Calculated properties

monoclinic barium gallium tin antimonide BaGaSnSb3 (P2_1/m) | r2SCAN+SOC | electronic density of states near the Fermi level (within about 0.4 eV): 0.188 states/eV per atom
trigonal C2Hf2NZr (P-3m1) | HSE06 | electronic density of states near the Fermi level (within about 0.4 eV): 0.127 states/eV per atom
monoclinic sodium magnesium iridium oxide Na2MgIrO4 (P2/m), N-for-O substitution (6-fold site), 4.17% N substitution | r2SCAN | electronic density of states near the Fermi level (within about 0.4 eV): 0.249 states/eV per atom | spin polarization ratio near the Fermi energy: -42.62 % | total spin moment per cell: 6.902 Bohr magnetons | largest atomic spin magnetic moment: 0.713 Bohr magnetons
FeSi-type AlPt, vanadium-for-Al substitution, substitution level 1/32 | LDA | electronic density of states near the Fermi level (within about 0.4 eV): 0.205 states/eV per atom
cubic nickel zinc arsenide NiZnAs (F-43m) | mBEEF | electronic density of states near the Fermi level (within about 0.4 eV): 0.405 states/eV per atom
Ag9Zn2Ga (P4/mmm), Cd substituting for Zn, 1 in 4 | r2SCAN-L | electronic density of states near the Fermi level (within about 0.4 eV): 0.293 states/eV per atom
trigonal barium scandium vanadium oxide BaScV2O8 (P-3m1) | AM05 (remark: doubtful: the smearing may have much effect on the result) | electronic density of states near the Fermi level (within about 0.4 eV): 0.724 states/eV per atom
TaW3S8 (Imm2), P substituting for S (site 4 of 4), 1 in 16 | HSE06+D3(BJ) | electronic density of states near the Fermi level (within about 0.4 eV): 0.185 states/eV per atom